DFT results

- Ta15NiZn8N32(100) surface (C2), no spin: r²SCAN surface energy 1.26 J/m²
- MgBa2Li6(100) surface (C2/m): r²SCAN+rVV10 surface energy 0.46 J/m²
- Pd3Ce4Sb8(103) surface (P-4m2): r²SCAN surface energy 0.84 J/m²
- ordered Cd0.2Zn0.8S(11-21) surface (P63mc): r²SCAN (remark: may be polar) surface energy 0.51 J/m²
- AlTb3C(100) surface (Pm-3m): r²SCAN surface energy 1.16 J/m²
- Pt3In2 (P63/mmc), (10-12) surface: r²SCAN surface energy 1.30 J/m²
- FeGeSi30(2-11) surface (P1), no spin: r²SCAN (remark: perhaps lowered by a distortion) surface energy 1.52 J/m²
- Hg2InBi5 (Cm), (001) surface: r²SCAN+rVV10 surface energy 0.43 J/m²
- Ce4Li3O4S4(114) surface (I-42m): r²SCAN (remark: may be polar) surface energy 0.75 J/m²
- InZr2N(10-10) surface (P63/mmc): LDA surface energy 1.73 J/m²
- In5AuTe8(001) surface (P-42m): r²SCAN+rVV10 (remark: may be polar) surface energy 0.28 J/m²
- Al3ZnHf2(10-13) surface (P63/mmc): r²SCAN surface energy 1.93 J/m²
- HgIn2S4 (Fd-3m), (100) surface: r²SCAN+rVV10 surface energy 0.56 J/m²
- ScTiO (P4/nmm), (110) surface: r²SCAN surface energy 1.49 J/m²
- UCoGa (P-62m), (11-21) surface: r²SCAN surface energy 1.50 J/m²
- GaTi3N(011) surface (Cmcm): r²SCAN surface energy 2.16 J/m²
- La2FeGaO6 (P21/c), (11-3) surface: r²SCAN+U (remark: perhaps lowered by a distortion) surface energy 1.16 J/m²
- WScB3(101) surface (Cmcm): r²SCAN surface energy 2.77 J/m²
- CuMgAs(013) surface (Pnma): r²SCAN+rVV10 surface energy 0.95 J/m²
- La4Si3(211) surface (I-43d): r²SCAN surface energy 0.99 J/m²
- HfSe2Br2(111) surface (C2/m): r²SCAN+rVV10 surface energy 0.24 J/m²
- Mg2CdTe3 (Cmc21), (310) surface: r²SCAN surface energy 0.31 J/m²
- Pd5Ge(130) surface (C2/m): RPBE surface energy 1.14 J/m²
- InCuSiTe4(001) surface (I-4): r²SCAN+rVV10 (remark: may be polar) surface energy 0.60 J/m²